DFT results

bare (0001)-oriented β-Si3N4 surface, N atom (bonded to 2 C and Zr) of intact adsorbed Zr(NMe2)4, coverage 0.67 per nm² | r2SCAN ΔSCF on r2SCAN+rVV10 geometries (remark: its lab check passed, but had no case like this; the surface is metastable, as it has a lower form; partly dissociated, with a bond stretched by over 18%) | EB(N 1s) (adsorbate-free surface E_vac = 0, calibrated to one experimental line): 403.41 eV | ΔEB(N 1s) relative to the substrate line: 0.77 eV | ΔBE_initial(N 1s) vs. substrate peak: 0.73 eV | final-state contribution to the N 1s core-level shift relative to the substrate peak: 0.04 eV
F/a-HfO2 at 6.7 F atoms nm⁻², N atom (bonded to 2 H and N, and to Hf of the surface; one of 2 alike) of intact adsorbed N2H4, coverage 0.84 per nm² | HSE06 ΔSCF on r2SCAN+rVV10 geometries (remark: its lab check passed, but had no case like this; one small patch, and a learned potential made the glass; the surface is metastable, as it has a lower form; a bond of the surface opens) | EB(N 1s) (adsorbate-free surface E_vac = 0, calibrated to one experimental line): 407.56 eV
clean (100) facet of the cubic polymorph of TaN (distorted structure), surface N atom (bonded to 4 Ta, and to Hf of the adsorbate; 0.2 Å above the adsorbate-free surface's top heavy atom) beside intact adsorbed Hf(NEtMe)4, coverage 0.65 per nm² | RPBE ΔSCF on r2SCAN+rVV10 geometries (remark: its lab check passed, but had no case like this; the thin slab distorts; the surface is metastable, as it has a lower form; the slab is probably too thin, so it may be 0.4 eV off) | binding energy of the N 1s photoemission line (zero at the Fermi level, calibrated using one measured line): 397.86 eV | ΔEB(N 1s) relative to the substrate line: -0.59 eV
amorphous HfO2 between TaN(001) electrodes with 4.8 more O per nm², N atom (bonded to 5 Ta at 2.18 to 2.29 Å; 3.2 Å from the defect's centre; in the electrode's outer plane) at N on O's site (2.1 Å into the amorphous HfO2 from the electrode's outer plane) in a stack | r2SCAN ΔSCF (remark: atoms' shifts narrowly missed their lab check; one small model of the interface; the stack has a lower, rebuilt form; includes a wider rearrangement of the stack) | N 1s CEBE (zero at EF, scale calibrated to one measured line): 397.83 eV | N 1s CLS vs. the average BE in the defect-free electrode interior: -0.20 eV
hydroxylated wurtzite ZnO(10-10) with 3.0 terminal OH, 3.0 bridging OH and 3.0 H2O per nm², N atom (in C8H25HfN4; bonded to 2 C and Hf; one of 3 alike) of reacted Hf(NMe2)4 (turned into C8H25HfN4 (with H from the slab, on O)), coverage 0.75 per nm² | PBEsol ΔSCF on r2SCAN+rVV10 geometries (remark: its lab check passed, but had no case like this; other products may be lower) | EB(N 1s) (adsorbate-free surface E_vac = 0, calibrated to one experimental line): 402.42 eV
F-covered Si(100)-p(2×1) with all dimers doubly occupied (one F per dimer Si), N atom (bonded to 2 C and Ti; one of 3 alike) of intact adsorbed Ti(NMe2)4, coverage 0.85 per nm² | r2SCAN ΔSCF on r2SCAN+rVV10 geometries (remark: its lab check passed, but had no case like this; partly dissociated, with a bond stretched by over 18%; at best metastable, as a reacted form is lower) | EB(N 1s) (adsorbate-free surface E_vac = 0, calibrated to one experimental line): 403.97 eV
clean TiN(100), surface N atom (bonded to 5 Ti, and to W of the adsorbate; 0.1 Å below the adsorbate-free surface's top heavy atom) beside the adsorbed product of the step WF5* → WF4* + F* (earlier: WF6 dissociates at its bond to F), coverage 0.86 per nm² | RPBE ΔSCF on r2SCAN+rVV10 geometries (remark: its lab check passed, but had no case like this; the product may have lower forms) | binding energy of the N 1s photoemission line (zero at the Fermi level, calibrated using one measured line): 397.64 eV | ΔEB(N 1s) relative to the substrate line: 0.42 eV
bare alpha-Al2O3 (0001), N atom (bonded to 2 H and C, and to Al of the surface) of intact adsorbed MeNH2, coverage 0.73 per nm² | HSE06 ΔSCF on r2SCAN+rVV10 geometries | EB(N 1s) (adsorbate-free surface E_vac = 0, calibrated to one experimental line): 406.81 eV
bare NiSi (010) substrate (Pnma axes, b < a, c), N atom (bonded to 2 C and Zr, and to Si of the surface; one of 2 alike) of intact adsorbed Zr(NEtMe)4, coverage 0.44 per nm² | RPBE ΔSCF on r2SCAN+rVV10 geometries (remark: its lab check passed, but had no case like this; the thin slab distorts; the surface is metastable, as it has a lower form; partly dissociated, with a bond stretched by over 18%) | binding energy of the N 1s photoemission line (zero at the Fermi level, calibrated using one measured line): 398.89 eV
amorphous Ta2O5 with 4.7 OH per nm², N atom (in C8H24N4Ta; bonded to 2 C and Ta; accepting an H bond from O; one of 4 alike) of the adsorbed product of the step O-H* + Ta(NMe2)5 → O-Ta(NMe2)4* + HNMe2, coverage 0.79 per nm² | r2SCAN ΔSCF on r2SCAN+rVV10 geometries (remark: its lab check passed, but had no case like this; one small patch, and a learned potential made the glass; the surface is metastable, as it has a lower form; the product may have lower forms) | EB(N 1s) (adsorbate-free surface E_vac = 0, calibrated to one experimental line): 402.28 eV